Crystal, Space group, Case, Method, Result
Ru₃Sb, Pm-3m, -, SevenNet-l3i5 (machine-learned potential), lowest optical phonon frequency at Γ (imaginary shown as negative) 63.17 1/cm
Cu₂Co₃Ni₃, R-3m, at 5 GPa, PBE, lattice parameter a 3.961 Å; unit-cell parameter c 19.35 Å; crystal density 9.095 g/cm3; average distance from each atom to its closest neighbor 2.413 Å; minimum first-shell coordination distance d_min of Ni 2.406 Å; longest Ni–X distance (X = first-shell neighbor) 2.429 Å